| Crystal | Space group | System | Functional | Remark | DOS within ~0.2 eV of EF [states/eV per atom] |
|---|---|---|---|---|---|
| Mg3Cu4In | I4/mmm, no. 139 | - | DFT (LDA) | - | 0.216 |
| rocksalt CeN | - | ε_biax = +1% in the (111) plane, all other strains zero | DFT (r2SCAN) | doubtful | 1.248 |
| Hf3AuN | Pm-3m, no. 221 | ε_biax = +2% in the (110) plane | rev-vdW-DF2 | - | 0.568 |
| MoIr7 | P-6m2, no. 187 | - | v2-sregTM | - | 0.966 |